First-principles data

Task: estimate the BEEF-vdW result for a Zn dopant on a Zr site in tetragonal zirconium(IV) silicate (space group I4₁/amd, tetragonal) (substitution level 1/6).
Answer: substitution energy 11.11 eV